At the r2SCAN+rVV10 level, a free-standing (110) film of 6 cation layers cut from rutile (P42/mnm) TiO2 (2×1 cell, bare, doped with 2 Nd for Ti and 1 O vacancy per 38 Å² cell, dopants in the outermost cation layer) (remark: this method missed its lab check) shows a Nd dopant segregation energy from the center of the film (negative favors segregation) of -0.395 eV per Nd.
According to LDA on r2SCAN+rVV10 geometries, a free-standing ZrO2 slab (parent phase: monoclinic P21/c, orientation: (-111), cation layers: 6) (2 substitutional Nd (Zr site, second cation layer) and 1 V_O per 44 Å² supercell, clean slab) (remark: the same calculation in r2SCAN+rVV10 missed its lab check; includes a move of the O vacancy to the surface) has a Nd dopant segregation energy from the center of the film (negative favors segregation) of -0.528 eV per Nd.